Crystal  Case  Functional  Remark  Result
amorphous oxide with a metal composition of In:Ga:Zn = 2:1:1  O atom (neighbours Ga at 1.88 Å (which has 4 O), Zn at 1.94 Å (4 O), Zn at 2.14 Å (4 O), Zn at 2.20 Å (4 O)), undefected host, quenched structure no. 4, broadening width 1 eV, energies corrected to reproduce the experimental peak in ZnO  r²SCAN with a full core hole  not checked against measurements; a learned potential made the glass  X-ray absorption cross-section σ at O K-edge peak 1 of 3 1.14 Mb; σ<sub>peak</sub> (O K-edge, 2nd of 3 peaks) 0.69 Mb; peak absorption cross section σ<sub>peak</sub> at the oxygen K edge (3rd peak out of 3) 0.41 Mb
TaN(100) (cubic, clean, distorted)  surface Ta atom (bonded to 5 N, and to O of the adsorbate; 0.5 Å below the adsorbate-free surface's top heavy atom) beside reacted acetic acid (split into C2H3O (on Ta) and OH (on Ta)), at a coverage of 0.65/nm²  r²SCAN on r²SCAN+rVV10 geometries  the thin slab distorts; the surface is metastable, as it has a lower form; other products may be lower  ground-state Bader charge of Ta 2.28 e; Bader atomic charge q(Ta) in the core-hole final state, hole charge counted 1.79 e
Hf(NMe2)4 adsorbed on β-Si3N4(0001) with 6.0 OH and 6.0 NH per nm²  adsorbed without dissociation, 0.67/nm²  ωB97M-V//r²SCAN+rVV10  not checked against measurements; the surface is metastable, as it has a lower form; at best metastable, as a reacted form is lower in r2SCAN+rVV10  ΔE<sub>ads</sub> (negative means binding) -1.05 eV
Janus 2H MoSSe monolayer (no substrate) with substitutional C_S  -  HSE06  -  ground-state charge for electron chemical potential at midgap 0.00 e; most positive stable charge state 0.00 e; lowest stable charge state -1 e
amorphous In-Ga-Zn oxide (In:Ga:Zn = 3:1:2)  In atom (bonded to 5 O; 3.22 Å from the defect) at an O vacancy (charge 0; the missing O was bonded to 2 In and 2 Zn; nearest metals Zn at 1.7 Å, In at 2.0 Å, Zn at 2.3 Å, In at 2.5 Å and In at 3.2 Å)  LAK on r²SCAN geometries  such values missed their lab check, which had only other elements; a learned potential made the glass; it may ionize in a larger cell  ¹¹⁵In quadrupolar coupling constant C_Q -304 MHz
pristine Ru(0001)  reaction Ru(PhEt)(Et-chd) → Ru(PhEt)* + Et-chd* (Ru(PhEt)(Et-chd) = (1-ethyl-1,4-cyclohexadiene)(ethylbenzene)ruthenium) at a full inhibitor layer of butanal (bound by butanal → C4H7O* + ½ H2; 3.8 per nm²), less one molecule per cell,, 1.57 nm² periodic slab, gas held at 10 Pa  transition-state theory on optB88-vdW//r²SCAN+rVV10  not checked against measurements; a by-product's leaving isn't counted; a spectator ligand has slipped on or left its metal; from a constrained structure, not a true saddle; the inhibitors move aside, over an unknown barrier; with estimated vibrations  log10 of net reaction events per site per second at 150 °C, disregarding competing reactions -10.1; log10 of net reaction events per site per second at 250 °C, disregarding competing reactions -8.2; log10 of net reaction events per site per second at 350 °C, disregarding competing reactions -6.9
gas-phase reaction Ru(cyclo[CHCHCHCHN])(EtCp) + C6H5OH → Ru(OC6H5)(EtCp) + cyclo[CHCHCHCHNH]  second reactant: a molecular model of a phenolic hydroxyl; surface modeled: an oxidised carbon mask, or a resist  PBE0-D3(BJ)//ωB97X-D3(BJ)  not checked against measurements; the saddle lies below the separated products  ΔH‡(298 K) relative to separated reactants on the singlet surface 84.9 kJ mol⁻¹
cubic zinc-blende AlN with 4.17% of the cations substituted by Zn and 4.17% by Ti  relaxed lattice parameters and positions (zero stress), one Al<sub>44</sub>Zn<sub>2</sub>Ti<sub>2</sub>N<sub>48</sub> SQS, no configurational averaging  LDA  not checked against measurements  a-axis lattice constant 4.358 Å